Imma BaAg2(011) on P21/c Pt5Se4(10-2) | r²SCAN+rVV10 | work of separation 1.61 J/m² | shortest distance across 2.71 Å | contact potential -3.00 eV